DFT results

We ran DFT-HSE06 on Tc on Hf's site in monoclinic HfO2 [P21/c] (charge +2, spin 1/2, about C1 symmetry, nucleus: O with 1 Tc at 1.86 Å and 2 Hf at 2.23 to 2.27 Å, 1.86 Å from the atom with the most spin) and found that its ¹⁷O hyperfine coupling (A_xx + A_yy + A_zz)/3 is -3.88 MHz, its ¹⁷O anisotropic HFCC A_aniso (A∥ = A_iso + 2A_aniso) is -13.6 MHz, its ¹⁷O C_Q is -5.12 MHz, its asymmetry of the EFG tensor is 0.38, its spin-up minus spin-down electron count in the atom's Voronoi cell is 0.060 electrons and its s-projected spin magnetization within the atom's PAW sphere is 0.001 electrons.